First-principles data

r2SCAN+rVV10 gives an M-phase (P21/c) ZrO<sub>2</sub> (-111) film with 3 layers of metal ions and vacuum on both sides (double-sided H<sub>2</sub>O adsorption, 4 per side per 44 Å² cell) (remark: not checked against measurements; some molecules are loosely bound and turn easily; sensitive to the arrangement of H; the k-mesh can miss a band edge) an ionization energy of the surface with the higher vacuum level of 5.66 eV and an electron affinity of the surface with the higher vacuum level of 1.29 eV. one-shot HSE06 on r2SCAN+rVV10 orbitals and geometries predicts that a free-standing (100) slab of tetragonal (P42/nmc) Hf<sub>0.5</sub>Zr<sub>0.5</sub>O<sub>2</sub> with 8 cation layers (3.6 × 3.6 × 5.2 Å cell setting, Hf/Zr ordered in alternate layers, substitutional NH on 1 O site(s) per 37 Å² of each surface) (remark: this method missed its lab check; it may have no barrier to the lower form; sensitive to the arrangement of H; only metastable; the k-mesh can miss a band edge) has an ionisation energy from the bulk band edge (mean of both faces) of 7.29 eV.